First-principles data

| crystal | case | method | remark | result |
|---|---|---|---|---|
| hydroxylated anatase TiO₂(001) slab with 4.7 terminally bound OH per nm² of surface | surface Ti atom (bonded to 5 O, and to N of the adsorbate; 1.6 Å below the adsorbate-free surface's top heavy atom) beside intact adsorbed NH3, surface coverage 0.78 nm⁻² | HSE06 ΔSCF on r2SCAN+rVV10 geometries | the real surface's full reconstruction is left out; its calibration, in a metal, may not carry over; at best metastable, as a reacted form is lower; less sure for a transition metal in a compound | Ti 2p3/2 binding energy (referenced to the vacuum level of the adsorbate-free surface, calibrated to one measured line) 463.71 eV |
| bare (100) face of TiN | surface Ti atom (bonded to 5 N, and to Br of the adsorbate; level with the adsorbate-free surface's top heavy atom; one of 4 alike) beside intact adsorbed TiBr4, surface coverage 0.86 nm⁻² | r2SCAN ΔSCF on r2SCAN+rVV10 geometries | its lab check passed, but had no case like this; its calibration, in a metal, may not carry over | Ti 2p3/2 core-level binding energy relative to EF (calibrated against one experimental peak) 454.86 eV |
| hydroxylated α-cristobalite SiO₂(101) (single silanols, 4.9 OH/nm²) | Ti atom (in C9H17N2O3Ti; bonded to 2 N and C, and to O of the surface) of the adsorbed product of the step O-Ti(C5H5)(NMe2)2* + O3 → O-Ti(NMe2)2(C5H5O3)* (earlier: TiCp(NMe2)3 binds at O-H and loses NMe2 as HNMe2), surface coverage 0.61 nm⁻² | HSE06 ΔSCF on r2SCAN+rVV10 geometries | its lab check passed, but had no case like this; its calibration, in a metal, may not carry over; the product may have lower forms; less sure for a transition metal in a compound | Ti 2p3/2 binding energy (referenced to the vacuum level of the adsorbate-free surface, calibrated to one measured line) 461.86 eV |